{"formula": "monoclinic YRuAl₁₁", "sg": "C2/m", "case": "Sc dopant on an Y site (ScY), 1/4 substitution", "xc": "r²SCAN", "lattice constant a [Å]": 5.191, "lattice constant b [Å]": 12.60, "lattice constant c [Å]": 7.014, "mean distance from the doped site to its 20 nearest neighbours [Å]": 3.320, "change in volume per atom [%]": -0.548}